Simulation summary

compound & space group & case & method & remark & result \\
\hline
Sb4Se4BrCl3 & P3m1 & -3.6% uniaxial strain along [1-100], other dimensions held & r2SCAN+D3(BJ) & - & lowest optical phonon at the zone centre (negative if imaginary) 36.84 cm⁻¹ \\
CsRbLi2TiSe4 & P2 & - & DFT-HSE06 & - & lowest optical phonon at the zone centre (negative if imaginary) 19.29 cm⁻¹ \\
ScTiAl4 & F-43m, cubic & on the lattice of ScHfAl4 & DFT-r2SCAN & - & lowest optical phonon at the zone centre (negative if imaginary) 147.9 cm⁻¹ \\
MgCaRh2Ge2 & P4mm, tetragonal & - & DFT-PBEsol & - & lowest optical phonon at the zone centre (negative if imaginary) 130.2 cm⁻¹; resistivity from phonons at 300 K (in the basal plane) 37.38 μΩ cm; resistivity from phonons at 300 K (along c) 37.92 μΩ cm; electron-phonon coupling constant λ 0.436; electrons' mean free path at 300 K 5.515 nm \\
AuIn2 & Fm-3m, cubic & -0.8% uniaxial strain along [111] & DFT-HSE06 & - & lowest optical phonon at the zone centre (negative if imaginary) 113.3 cm⁻¹ \\
cooperite (platinum monosulfide) & - & - & GFN1-xTB (tight binding) & doubtful: it relaxed to a cell whose proportions differ from the given one's by over 8% & lowest optical phonon at the zone centre (negative if imaginary) 75.98 cm⁻¹ \\
Ir2RhCu & P4mm & - & DFT-PBEsol & - & lowest optical phonon at the zone centre (negative if imaginary) 126.3 cm⁻¹; resistivity from phonons at 300 K (in the basal plane) 6.333 μΩ cm; resistivity from phonons at 300 K (along c) 7.442 μΩ cm; electron-phonon coupling constant λ 0.242; electrons' mean free path at 300 K 11.16 nm \\
ScCuSe2 & R-3m, rhombohedral & - & N12 & - & lowest optical phonon at the zone centre (negative if imaginary) 54.36 cm⁻¹ \\
Ti3Cu4 & I4/mmm, tetragonal & +2% biaxial strain in the (001) plane & EAM (force field) & - & lowest optical phonon at the zone centre (negative if imaginary) 99.33 cm⁻¹ \\
BeZn3Te4 & P-43m, cubic & +0.75% biaxial strain in the (111) plane & PBEsol+D3(BJ) & - & lowest optical phonon at the zone centre (negative if imaginary) 53.18 cm⁻¹; mean electronic relative permittivity 8.602; long-wavelength refractive index (mean over directions) 2.933; birefringence (extraordinary less ordinary index) -0.016 \\
ZrNiGe half-Heusler & - & +1.5% biaxial strain in the (001) plane & DFT-r2SCAN & - & lowest optical phonon at the zone centre (negative if imaginary) 202.4 cm⁻¹; mean lattice thermal conductivity at 300 K 17.77 W/(m K); lattice thermal conductivity across the c axis at 300 K 17.30 W/(m K); lattice thermal conductivity along the c axis at 300 K 18.73 W/(m K); mean lattice thermal conductivity at 300 K with a single isotope of each element 20.74 W/(m K) \\
Ir4Fe & R-3m, rhombohedral & - & PET-OMat-S (machine-learned potential) & - & lowest optical phonon at the zone centre (negative if imaginary) 63.32 cm⁻¹ \\
SrIn2O4 (strontium indate) & Pnma, orthorhombic & +1.6% biaxial strain in the (001) plane & DFT-PBEsol & - & lowest optical phonon at the zone centre (negative if imaginary) 64.57 cm⁻¹; mean electronic relative permittivity 4.740; long-wavelength refractive index (mean over directions) 2.177 \\
TiBiS2 & P-6m2, hexagonal & +5.4% shear strain between [11-20] and [0001] & DFT-HSE06 & - & lowest optical phonon at the zone centre (negative if imaginary) 43.07 cm⁻¹ \\
ReSeS (rhenium sulfide selenide) & P2/m, monoclinic & - & r2SCAN+rVV10 & - & lowest optical phonon at the zone centre (negative if imaginary) 17.34 cm⁻¹ \\
delta-NbNi3 & - & +0.8% biaxial strain in the (010) plane & DFT-r2SCAN & - & lowest optical phonon at the zone centre (negative if imaginary) 137.5 cm⁻¹ \\
Ti2TaSn & Cmcm, orthorhombic & - & DFT-PBEsol & - & lowest optical phonon at the zone centre (negative if imaginary) 95.14 cm⁻¹; electron-phonon coupling constant λ 0.483; electrons' mean free path at 300 K 2.671 nm \\
MgGa2GeN4 & Pm, monoclinic & - & DFT-PBEsol & - & lowest optical phonon at the zone centre (negative if imaginary) 130.2 cm⁻¹; mean electronic relative permittivity 5.650; long-wavelength refractive index (mean over directions) 2.377 \\
MgPt2In & I4/mmm, tetragonal & - & PET-OMat-S (machine-learned potential) & - & lowest optical phonon at the zone centre (negative if imaginary) 72.83 cm⁻¹ \\
hexagonal diamond silicon & P63/mmc, hexagonal & -2% biaxial strain in the (11-20) plane & DFT-r2SCAN & - & lowest optical phonon at the zone centre (negative if imaginary) 95.75 cm⁻¹ \\
zinc blende boron nitride & - & +3.6% uniaxial strain along [001] & AM05 & - & lowest optical phonon at the zone centre (negative if imaginary) 1002 cm⁻¹ \\
KAgZrF6 & P312, trigonal & at 20 GPa & DFT-r2SCAN & - & lowest optical phonon at the zone centre (negative if imaginary) -218.5 cm⁻¹; mean electronic relative permittivity 2.645; long-wavelength refractive index (mean over directions) 1.626; birefringence (extraordinary less ordinary index) -0.091 \\
WV3N4 & P3m1, trigonal & - & DFT-HSE06 & - & lowest optical phonon at the zone centre (negative if imaginary) 52.57 cm⁻¹ \\
Ag2Ga2STe3 & C2 & at 1.5 GPa & SevenNet-l3i5 (machine-learned potential) & - & lowest optical phonon at the zone centre (negative if imaginary) 23.21 cm⁻¹ \\